Computed values

Crystal, Space group, Method, Result
Mn2Au6Ga intermetallic, P4_2/mnm, r2SCAN+SOC, orbital moment μ_L of Mn for spins parallel to the c axis -0.004 μB; μ_orb of Mn (spins ∥ a) -0.007 μB
NiRh2Pd2 intermetallic, P-3m1, r2SCAN+SOC, orbital moment μ_L of Rh for spins parallel to the c axis 0.068 μB; μ_orb of Rh (spins ∥ a) 0.070 μB; μ_orb of Pd (spins ∥ a) 0.035 μB
TiMnCu4Zn2 intermetallic, P4/mmm, r2SCAN+SOC, orbital moment μ_L of Mn for spins parallel to the c axis 0.007 μB; μ_orb of Mn (spins ∥ a) 0.009 μB
scandium manganese platinum carbide Sc2MnPtC, P4/mmm, r2SCAN+SOC, orbital moment μ_L of Mn for b-axis magnetisation -0.008 μB; μ_orb of Mn (spins ∥ a) -0.006 μB
Mn2FeSn intermetallic, Imm2, r2SCAN+SOC, orbital moment μ_L of Fe for b-axis magnetisation 0.061 μB; μ_orb of Fe (spins ∥ a) 0.058 μB
FePt3Zn, C2/c, r2SCAN+SOC, orbital moment μ_L of Fe for b-axis magnetisation 0.083 μB; orbital moment of Fe with magnetisation in the [1 0 0.53] direction 0.053 μB
Ni5Pd4, I4/mmm, r2SCAN+SOC, orbital moment μ_L of Pd for spins parallel to the c axis 0.026 μB; μ_orb of Pd (spins ∥ a) 0.028 μB
BaCa2LaCo, P4/mmm, r2SCAN+SOC, orbital moment μ_L of Ba for spins parallel to the c axis 0.000 μB; orbital moment μ_L of La for spins parallel to the c axis -0.004 μB; μ_orb of Ba (spins ∥ a) -0.005 μB; μ_orb of La (spins ∥ a) 0.003 μB
NbV2Au2 intermetallic, I4/mmm, r2SCAN+SOC, orbital moment μ_L of Au for spins parallel to the c axis 0.004 μB
Sc4TiAu5 intermetallic, P4/mmm, r2SCAN+SOC, orbital moment μ_L of Ti for spins parallel to the c axis 0.071 μB
La2Co3 intermetallic, Immm, r2SCAN+SOC, orbital moment μ_L of La for spins parallel to the c axis -0.012 μB; μ_orb of La (spins ∥ a) -0.009 μB
calcium platinum iridium oxide CaPtIrO6, P-31c, r2SCAN+SOC, orbital moment μ_L of Pt for spins parallel to the c axis 0.031 μB; orbital moment μ_L of Ir for spins parallel to the c axis 0.026 μB; orbital moment μ_L of O for spins parallel to the c axis 0.020 μB; orbital magnetic moment of oxygen with spins along [1 −1 0] 0.020 μB